{"compound": "Hf6NbC4N3", "space_group": "Cm", "system": "neutral Hf vacancy defect (site 5 of 6), pure-element reservoirs, 42-atom supercell", "method": "HSE06", "remark": "doubtful: it includes the strain energy of another functional's geometry", "defect formation energy [eV]": 5.68}
{"compound": "Ca2C2At", "space_group": "C2/c", "system": "(010) surface, 4.2 Å film", "method": "PET-MAD-S 1.6 (machine-learned potential)", "surface energy [J/m2]": 0.56}
{"compound": "Li2In2STe3", "space_group": "C2", "system": "Bi incorporated on the Te sublattice (site 1 of 2), 1-in-12 replacement", "method": "HISS", "computed widest gap near the Fermi level [eV]": 1.345, "computed gap between filled and empty levels [eV]": 1.345, "net spin moment of the cell [μB]": 1, "largest spin moment on one atom [μB]": 0.403}
{"compound": "Mg3La4 intermetallic", "space_group": "Cmmm", "system": "Cd incorporated on the Mg sublattice, 1-in-12 replacement", "method": "r²SCAN", "substitution energy [eV]": -0.57}
{"compound": "gamma-trititanium pentoxide", "system": "W incorporated on the Ti sublattice (site 1 of 2), 4.17% W substitution", "method": "TM", "density of states within about 0.4 eV of the Fermi level [states/eV per atom]": 0.634}
{"compound": "Mo2Ru5 intermetallic", "space_group": "R-3m", "system": "(11-20) face, 6.7 Å thick", "method": "PET-OMat-S (machine-learned potential)", "surface energy [J/m2]": 2.59}
{"compound": "Ta3Nb8 intermetallic", "space_group": "C2/m", "system": "neutral Nb vacancy defect (next to 4 Nb and 4 Ta), periodic cell with 33 atoms", "method": "r²SCAN", "density of states within about 0.4 eV of the Fermi level [states/eV per atom]": 1.293}
{"compound": "TiMo2Si2C5", "space_group": "R3m", "system": "Ta incorporated on the Ti sublattice, 1-in-4 replacement", "method": "PBEsol", "density of states within about 0.4 eV of the Fermi level [states/eV per atom]": 0.367}
{"compound": "Ba2AuZn3 intermetallic", "space_group": "Fmmm", "system": "Cu incorporated on the Au sublattice, 1-in-4 replacement", "method": "vdW-DF2", "density of states within about 0.4 eV of the Fermi level [states/eV per atom]": 0.745}
{"compound": "CuBC4N4 (copper(I) tetracyanoborate)", "space_group": "P-43m", "system": "Ti incorporated on the Cu sublattice, 1-in-4 replacement", "method": "PBEsol", "remark": "doubtful", "substitution energy [eV]": -0.13}
{"compound": "Te2Se", "space_group": "P6_3mc", "system": "two-dimensional (2D) nanosheet, 4-layer", "method": "rVV10", "cleavage energy [J/m2]": 0.53}
{"compound": "In7P2As4Sb", "space_group": "R3m", "system": "neutral In vacancy defect (site 1 of 7), pure-element reservoirs, 42-atom supercell", "method": "SevenNet-l3i5 (machine-learned potential)", "defect formation energy [eV]": 2.68}